Calculated properties

Compound	Space group	Theory	Width of hyperbolic range [eV]	Mean interband ε2 from 800 to 2500 nm
Hf1 Mg2 Rh4 Ti1	P4/mmm, tetragonal	r2SCAN	0.00	53
La2PdPtZn	P21/m	r2SCAN	0.00	40
Cu1 Ir1 Y1	Imma, orthorhombic	r2SCAN	0.00	41
Al5 Pd4 Rh1	P4/mmm, tetragonal	r2SCAN	0.00	16
Pd5 Sn2 Y2	P4/mmm, tetragonal	r2SCAN	0.00	34
Cr3 Si1 Ti2	P63/mmc, hexagonal	r2SCAN	0.00	49
TiVGe	I4/mmm	r2SCAN	0.00	37
Mg12 Sc3 Zr1	P4/mmm, tetragonal	r2SCAN	0.00	33
PdAu2Bi2Sb2	C2/m	r2SCAN+rVV10	0.00	49
Ca1 Mg4 Pd1	Pmma, orthorhombic	r2SCAN	0.00	37
In6Ga8Sn	R-3	r2SCAN	0.00	51
Cu1 Ta1 Zn1	I4mm, tetragonal	r2SCAN	0.00	33
Fe3 Mo2 Si1	P63/mmc, hexagonal	r2SCAN	0.00	48
Hf2PdPt	Amm2	r2SCAN	0.00	41
Mg2 Pd2 Zn1	Immm, orthorhombic	r2SCAN	0.00	20
Ag4 Ba2 Ge3 Sn1	P-4m2, tetragonal	r2SCAN	0.00	26